First-principles data

Compound, Symmetry, Theory, Estimated Vickers hardness (empirical correlation) [GPa], Polycrystalline P-wave velocity [km/s], Isotropic aggregate V_S [km/s], Elastic Debye temperature θ_D [K]
zinc-blende Si0.5Ge0.5, F-43m, WC, 8.510, 6.343, 3.800, 450.7